{"formula": "orthorhombic SiS2", "sg": "Ibam, orthorhombic", "case": "-1.2% equibiaxial strain in (100)", "xc": "PBE+D3(BJ)", "longest distance from S to its first shell of neighbours [Å]": 2.137, "strain normal to the (100) plane [%]": 0.775}